Simulation summary

## Rb<sub>4</sub>CuAu<sub>3</sub>O<sub>8</sub> (space group Cm, No. 8), at 0.5 GPa
GGA-PBEsol results
remark: doubtful
hole mass (harmonic mean over directions): 2.124 m_e

## Y<sub>2</sub>OS<sub>2</sub> (space group P4/nmm, No. 129), using the Bi<sub>2</sub>OS<sub>2</sub> cell parameters
rVV10 results
remark: doubtful: the gap is so narrow that the bands may be inverted
hole mass (harmonic mean over directions): 1.129 m_e

## alpha-tungsten hexachloride, at 1.5 GPa
HLE17 results
remark: doubtful
hole mass (harmonic mean over directions): 3.894 m_e

## Li3PTe2S2 (space group Pc)
GGA-PBEsol results
remark: doubtful
hole mass (harmonic mean over directions): 0.960 m_e